HSE06 on r2SCAN geometries predicts that AlN (P63mc) with Te on 6.25% of the N sites (3.0×10²¹ cm⁻³) (periodic array of neutral dopants, at the undoped r2SCAN lattice, no spin-orbit coupling) (remark: not checked against measurements; the structure may be peculiar to so small a cell) has a calculated mean energy of the third-lowest majority-spin impurity band in the gap (above the valence band edge) of 2.34 eV, a calculated bottom of the third-lowest majority-spin impurity band in the gap (above the valence band edge) of 1.81 eV, a calculated top of the third-lowest majority-spin impurity band in the gap (above the valence band edge) of 2.59 eV, a filling of the third-lowest majority-spin impurity band in the gap of 100 %, a share on Te of the third-lowest majority-spin impurity band in the gap of 2.0 % and a share on Te's neighbors of the third-lowest majority-spin impurity band in the gap of 37 %.
B2GP-PLYP-D3(BJ)//ωB97X-D3(BJ) gives the gas-phase dissociative electron attachment e⁻ + WOCl4(NCMe) → WCl4(NCMe)⁻ (rearranged) + O (NCMe: acetonitrile) (remark: not checked against measurements) a thermochemical threshold energy at 0 K of 3.83 eV.
harmonic transition-state theory on rev-vdW-DF2 predicts that the reaction Rh(EtCp)(cod)* → Rh(cod)* + (EtCp)* on Rh(211) precovered with 1.1 (EtCp) per nm² (1.78 nm² cell, cod: 1,5-cyclooctadiene) (remark: this method missed its lab check on clean surfaces' barriers; may be too fast, as any rise to the separated fragments isn't counted) has a log10 of the reaction probability per collision from the gas (300 °C, if the layer doesn't block it) of 0.0.
rev-vdW-DF2//r2SCAN+rVV10 predicts that the reaction RuCp2 → Ru(C5H5)* + C5H5* (dissociative adsorption) on bare Mo(110) (1.12 nm² cell) (remark: not checked against measurements) has a reaction energy (from the separated reactants to the product, at the best site found) of -4.10 eV.
r2SCAN+rVV10 gives the reaction N-H* + Al(OiPr)3 → N-Al(OiPr)2* + iPrOH (first ligand exchange) on β-Si3N4(0001) with 6.0 NH2 and 6.0 NH per nm² (1.50 nm² cell) a highest occupied level of the slab (after the step, with any gaseous product gone, relative to vacuum) of -4.23 eV, a lowest unoccupied level of the slab (after the step, with any gaseous product gone, relative to vacuum) of -0.69 eV and a change in the cell's outward dipole (after the step, with any gaseous product gone, from the surface before the step) of 0.02 e Å.
LC-ωPBE-D3(BJ)/SMD//B3LYP-D4 predicts that H3O⁺-mediated Zr–O bond hydrolysis in Zr(OH)3–OZr(OH)3 (ZrO2 cluster model) in aqueous solution (no added explicit water, 1 mol L⁻¹ etchant, hydrolytic cleavage path) (remark: this method missed its lab check; the change with temperature is unreliable; the metal has fewer neighbors than in many solids, so may react far more easily than its film; the metal may hold too few waters; with so few waters the barrier may be far off; ωB97M-V's barriers on metals are below measured ones; forms with a further bridge, which can be much lower, were left out) has a log10 of the Eyring rate per bond in s⁻¹ (80 °C, 1 mol/L of etchant) of 4.2 and a log10 of the Eyring rate per bond in s⁻¹ (160 °C, 1 mol/L of etchant) of 5.8.
RPBE gives Sb diffusion in bulk Ru (remark: the same calculation in r2SCAN missed its lab check) a migration barrier of the pair of substitutional Sb and a vacancy on Ru sites of 2.37 eV.
rev-vdW-DF2 on r2SCAN+rVV10 geometries gives one CO molecule in amorphous-phase TiSi2O6 (remark: not checked against measurements; a learned potential made the glass; in some cells counted from a lower form of the glass) a solution energy at the lowest site (from the free gas, negative if bound, median over 5 cells) of -0.33 eV.